First-principles data

r²SCAN+U run on Cs3Zn2CoF9 [R-3m] finished: mean Bader charge (Cs) = 0.92 e, mean Bader charge (Zn) = 1.50 e, mean Bader charge (Co) = 1.50 e, mean Bader charge (F) = -0.81 e
r²SCAN run on Ti3Rh2Ir [P4/mmm, #123] finished: magnetic moment = 0.00 μB per atom